With r²SCAN, we obtain for Cd<sub>3</sub>MgSTe<sub>3</sub> in Pm an E<sub>f</sub> of -0.74 eV/atom. With GGA-PBEsol, we obtain for Si<sub>7</sub>Ge<sub>9</sub> in P3m1 (+2.4% uniaxial strain along [0001], other dimensions held) a minimum optical phonon frequency ω<sub>min</sub> at the Γ point (imaginary modes negative) of 36.99 cm^-1. With r²SCAN, we obtain for Ga4P3As in P3m1 (-0.5% biaxial strain in the (11-20) plane) a V/N of 20.7 Å³/atom. With GGA-PBEsol, we obtain for AlZn<sub>6</sub>Ta in P4/mmm a V/N of 14.5 Å³/atom. With HISS, we obtain for NiMo in P4/mmm (on the lattice of MoIr) (remark: doubtful: the cells may be in different spin or electronic states, so their differences needn't come from the stated change) a minimum optical phonon frequency ω<sub>min</sub> at the Γ point (imaginary modes negative) of 171.0 cm^-1. Calculations on V<sub>2</sub>Au<sub>2</sub>MgBaO<sub>8</sub> in P-3 (on the lattice of BaMgAg2V2O8) with PET-OMAD-S (machine-learned potential) (remark: without LO-TO splitting) yield a highest phonon wavenumber at q = 0 (without LO–TO splitting) of 857 cm^-1. Calculations on AlBAs<sub>2</sub> in P-4m2 (-2% biaxial strain in the (100) plane) with HSE yield a theoretical VBM–CBM gap of 0.97 eV. With GGA-PBEsol, we obtain for PtScMg in I4mm (on the lattice of MgScNi) a minimum optical phonon frequency ω<sub>min</sub> at the Γ point (imaginary modes negative) of 175.2 cm^-1. With GGA-PBEsol, we obtain for Mo<sub>2</sub>VS<sub>4</sub> in C2/m (remark: not the ground state) an electronic DOS in a window of about ±0.4 eV centered on the Fermi energy of 0.589 states/eV per atom, a spin polarization ratio near the Fermi energy of -4.35 % and a maximum local spin moment of 1.180 Bohr magnetons. Calculations on Zr<sub>3</sub>N<sub>2</sub> in R-3m (+2.4% uniaxial strain along [1-100]) with PET-MAD-S 1.6 (machine-learned potential) yield a V/N of 15.2 Å³/atom. In experiments on HgTi (P4/mmm), a = 3.009, c = 4.041 Å (AuCu (L1_0) type). With r²SCAN, we obtain for HgTi in P4/mmm a cell length a of 2.996 Å, a c of 4.136 Å, a D<sub>calc</sub> of 11.11 g/cm^3, a mean nearest-neighbour (NN) spacing of 2.961 Å and a mean Hg–neighbor distance (12 nearest neighbors) of 2.972 Å. Calculations on GaSrAs in P3m1 with PET-OMat-S+D3(BJ) (machine-learned potential) yield a V/N of 25.3 Å³/atom. With r²SCAN, we obtain for Zn<sub>4</sub>TaTi in P4/mmm an electronic DOS in a window of about ±0.2 eV centered on the Fermi energy of 0.435 states/eV per atom, an unscreened plasma energy averaged over polarisation directions of 4.829 eV, a basal-plane Drude plasma energy ħω_p of 5.414 eV, an intraband plasma frequency ω<sub>p</sub> (E ∥ c) of 3.369 eV, a mean ρ<sub>0</sub> × λ over crystal directions of 13.15 10⁻¹⁶ Ω m² and a (ρλ)_ab of 10.27 10⁻¹⁶ Ω m². Calculations on AlSbO<sub>4</sub> (aluminum antimonate) in Cmcm with HSE yield a theoretical VBM–CBM gap of 3.25 eV. Calculations on Sn<sub>3</sub>Si<sub>7</sub> in I-4m2 with HSE yield a c<sub>44</sub> of 54.50 GPa, a Poisson's ratio (Voigt–Reuss–Hill average) of 0.246, an empirically predicted hardness H<sub>V</sub> of 7.042 GPa, an isotropic aggregate V<sub>P</sub> of 6.008 km s⁻¹, a shear sound speed (polycrystalline) of 3.489 km s⁻¹ and a Debye characteristic temperature from elastic data of 399.8 K. Calculations on MgZr3Pt2AuAl2 in Amm2 with WC yield a theoretical VBM–CBM gap of 0.00 eV.